PBE run on MnPtNi2 (C2/m) finished: calculated density = 11.80 g/cc, mean distance to the closest neighbouring atom = 2.588 Å, lattice constant a = 8.632 Å, unit cell dimension b = 2.711 Å, unit-cell parameter c = 4.511 Å, lattice parameter β (conventional cell) = 101.7 degrees
MACE-MPA-0 (machine-learned potential) run on Mg6 O7 Zn1 (No. 166) finished: cell volume per atom = 9.7 Å3/atom